DFT results

When perovskite BaTiO3 with 2 Bi for Ba and 2 Sc for Ti in 8 formula units (one quasi-random cell, stress-free, space group Cm) is calculated with r2SCAN+rVV10 (remark: not checked against measurements), the mean bond distance around Sc is 2.090 Å, the shortest Sc–X bond (X = any bonded atom) is 2.019 Å, the ECoN(Sc) is 5.9, the largest scandium shift from the ideal position is 0.15 Å and the largest oxygen shift from the ideal position is 0.15 Å.